Simulation summary

Formula & Symmetry & System & Functional & Remark & Result \\
\hline
Mg-Sc-Al compound MgSc$_4$Al$_5$ & P4/mmm, no. 123 & (110) surface plane, 8.9 Å film & r2SCAN meta-GGA & - & mean nearest-neighbor separation 2.903 Å; distance between the top and bottom atomic planes of the slab 8.086 Å; shortest interatomic distance 2.793 Å \\
Au-Cu-In compound AuCuIn & I4/mmm, no. 139 & (001) surface plane, 6.8 Å film & r2SCAN meta-GGA & - & mean nearest-neighbor separation 2.728 Å; distance between the top and bottom atomic planes of the slab 4.201 Å; shortest interatomic distance 2.685 Å \\
Ti2Ni3Si4 & P-3m1 & (11-20) surface, 3.8 Å film & r2SCAN meta-GGA & - & mean nearest-neighbor separation 2.272 Å; distance between the top and bottom atomic planes of the slab 2.012 Å; shortest interatomic distance 2.241 Å \\
In5PAs2Sb2 & I-4m2 & (100) surface, 6.6 Å film & r2SCAN meta-GGA & - & mean nearest-neighbor separation 2.676 Å; distance between the top and bottom atomic planes of the slab 5.205 Å; shortest interatomic distance 2.562 Å \\
MoNi2Al & P4/mmm & (110) surface, 3.8 Å film & r2SCAN meta-GGA & - & mean nearest-neighbor separation 2.410 Å; distance between the top and bottom atomic planes of the slab 2.448 Å; shortest interatomic distance 2.401 Å \\
Ru-Co-Cu compound RuCoCu$_2$ & P4/mmm, no. 123 & (110) surface plane, 3.5 Å film & DFT (PBEsol) & - & mean nearest-neighbor separation 2.356 Å; distance between the top and bottom atomic planes of the slab 1.781 Å; shortest interatomic distance 2.258 Å \\
ReSTe & P$\bar{1}$, no. 2 & isolated sheet, 1 layer & HSE06+D3 & - & mean nearest-neighbor separation 2.431 Å; thickness d from the bottommost to the topmost atom 3.460 Å; a-axis lattice constant 6.641 Å; unit-cell edge length b 6.868 Å \\
Mg-Hf-Ni-Zn compound MgHfNiZn & F$\bar{4}$3m, no. 216 & (110) surface plane, 11.1 Å film & r2SCAN meta-GGA & - & mean nearest-neighbor separation 2.637 Å; distance between the top and bottom atomic planes of the slab 9.136 Å; shortest interatomic distance 2.513 Å \\
RbGeVCl$_6$(11$\bar{2}$0) surface & P312, no. 149 & 6.5 Å film & DFT (PBEsol) & - & mean nearest-neighbor separation 2.394 Å; distance between the top and bottom atomic planes of the slab 5.627 Å; shortest interatomic distance 2.208 Å \\
V-Rh-Ga compound VRh$_2$Ga & I4/mmm, no. 139 & (100) surface plane, 7.8 Å film & r2SCAN meta-GGA & - & mean nearest-neighbor separation 2.550 Å; distance between the top and bottom atomic planes of the slab 6.335 Å; shortest interatomic distance 2.471 Å \\
Ni5Al3 & Pbam & (100) surface, 4.9 Å film & r2SCAN meta-GGA & - & mean nearest-neighbor separation 2.369 Å; distance between the top and bottom atomic planes of the slab 4.082 Å; shortest interatomic distance 2.340 Å \\
YPt$_3$As (yttrium platinum arsenide) & I4mm, no. 107 & (100) surface plane, 8.0 Å film & r2SCAN meta-GGA & - & mean nearest-neighbor separation 2.495 Å; distance between the top and bottom atomic planes of the slab 7.020 Å; shortest interatomic distance 2.346 Å \\
Ir$_2$Si (iridium silicide) & Pnma, no. 62 & (001) surface plane, 7.6 Å film & r2SCAN meta-GGA & - & mean nearest-neighbor separation 2.410 Å; distance between the top and bottom atomic planes of the slab 6.208 Å; shortest interatomic distance 2.359 Å \\
ordered Mg$_{0.8}$Zn$_{0.2}$In(101) surface & P4/mmm, no. 123 & 9.4 Å film & DFT (PBEsol) & - & mean nearest-neighbor separation 2.986 Å; distance between the top and bottom atomic planes of the slab 8.581 Å; shortest interatomic distance 2.619 Å \\
Pt-Cu compound Pt$_4$Cu$_5$ & I4/mmm, no. 139 & (001) surface plane, 7.6 Å film & r2SCAN meta-GGA & - & mean nearest-neighbor separation 2.551 Å; distance between the top and bottom atomic planes of the slab 5.630 Å; shortest interatomic distance 2.524 Å \\
ZnCd$_2$SSe$_2$(110) surface & Cmc2$_1$, no. 36 & 6.2 Å film & HSE06 hybrid DFT & - & mean nearest-neighbor separation 2.422 Å; distance between the top and bottom atomic planes of the slab 5.865 Å; shortest interatomic distance 2.324 Å \\
KBr3 & P-1 & (010) surface, 12.3 Å film & DFT (PBEsol) & - & mean nearest-neighbor separation 2.747 Å; distance between the top and bottom atomic planes of the slab 10.00 Å; shortest interatomic distance 2.574 Å \\
TaZr$_3$C$_2$N$_2$(11$\bar{2}$0) surface & R$\bar{3}$m, no. 166 & 4.8 Å film & r2SCAN meta-GGA & - & mean nearest-neighbor separation 2.197 Å; distance between the top and bottom atomic planes of the slab 3.245 Å; shortest interatomic distance 2.120 Å \\
K$_2$HgTe$_2$ (potassium mercury telluride) & C2/m, no. 12 & (010) surface plane, 3.5 Å film & HSE06 hybrid DFT & - & mean nearest-neighbor separation 2.925 Å; distance between the top and bottom atomic planes of the slab 0.000 Å; shortest interatomic distance 2.605 Å \\
Hf3Se2 & I4/mmm & sheet, 1 layer & r2SCAN+D3(BJ) & - & mean nearest-neighbor separation 2.749 Å; thickness d from the bottommost to the topmost atom 5.730 Å; a-axis lattice constant 3.533 Å \\
Ca2Zn3Al & P63/mmc & (10-10) surface, 14.5 Å film & r2SCAN meta-GGA & - & mean nearest-neighbor separation 2.830 Å; distance between the top and bottom atomic planes of the slab 13.27 Å; shortest interatomic distance 2.639 Å \\
Co2NiB & I-4 & (110) surface, 11.8 Å film & r2SCAN meta-GGA & doubtful: the cells may differ in a second way, such as a distortion that only some of them made, so their differences needn't come from the stated change & mean nearest-neighbor separation 2.071 Å \\
SrAgGe$_3$ (strontium silver germanide) & I4mm, no. 107 & (100) surface plane, 4.5 Å film & r2SCAN meta-GGA & - & mean nearest-neighbor separation 2.776 Å; distance between the top and bottom atomic planes of the slab 2.639 Å; shortest interatomic distance 2.599 Å \\
YRh$_4$Ge$_2$ (yttrium rhodium germanide) & P4$_2$/mnm, no. 136 & (001) surface plane, 3.8 Å film & r2SCAN meta-GGA & - & mean nearest-neighbor separation 2.487 Å; distance between the top and bottom atomic planes of the slab 2.481 Å; shortest interatomic distance 2.424 Å \\
ceria (cerium(IV) oxide) & - & (111) surface plane, 15.6 Å film & HSE06 hybrid DFT & - & mean nearest-neighbor separation 2.312 Å; distance between the top and bottom atomic planes of the slab 13.91 Å; shortest interatomic distance 2.290 Å \\
GaSF & R3m & sheet, 3 layers & r2SCAN+D3(BJ) & - & mean nearest-neighbor separation 1.920 Å; thickness d from the bottommost to the topmost atom 13.30 Å; mean spacing of neighbouring layers 5.302 Å \\
Fe2Pt4Pd3 & C2/m & (100) surface, 8.2 Å film & DFT (PBEsol) & - & mean nearest-neighbor separation 2.593 Å; distance between the top and bottom atomic planes of the slab 6.811 Å; shortest interatomic distance 2.511 Å \\
Cr$_2$AlC (chromium aluminum carbide) & R$\bar{3}$m, no. 166 & (11$\bar{2}$0) surface plane, 8.4 Å film & r2SCAN meta-GGA & - & mean nearest-neighbor separation 2.113 Å; distance between the top and bottom atomic planes of the slab 7.118 Å; shortest interatomic distance 1.928 Å \\
NbMoN (niobium molybdenum nitride) & P4/nmm, no. 129 & (100) surface plane, 10.8 Å film & r2SCAN meta-GGA & - & mean nearest-neighbor separation 2.119 Å; distance between the top and bottom atomic planes of the slab 9.257 Å; shortest interatomic distance 2.000 Å \\
SrSnS$_2$ (strontium tin sulfide) & Pmn2$_1$, no. 31 & (100) surface plane, 6.2 Å film & DFT (PBEsol) & - & mean nearest-neighbor separation 2.721 Å; distance between the top and bottom atomic planes of the slab 4.076 Å; shortest interatomic distance 2.614 Å \\
Ta2Se3 & P21/m & (010) surface, 10.1 Å film & r2SCAN meta-GGA & - & mean nearest-neighbor separation 2.546 Å; distance between the top and bottom atomic planes of the slab 9.793 Å; shortest interatomic distance 2.472 Å \\
Y$_3$AsS$_2$(11$\bar{2}$0) surface & P$\bar{3}$m1, no. 164 & 7.9 Å film & r2SCAN meta-GGA & - & mean nearest-neighbor separation 2.732 Å; distance between the top and bottom atomic planes of the slab 6.421 Å; shortest interatomic distance 2.657 Å \\